With r2SCAN, we obtain for an In atom (bonded to 6 O at 2.12 to 2.41 Å) in low-density amorphous InGaZnO4 (4.75 g/cm³) (no defects, quench #5) (remark: such values missed their lab check, which had only other elements; a learned potential made the glass) a quadrupole coupling constant C_Q of ¹¹⁵In of 135 MHz and a η (EFG) of 0.80.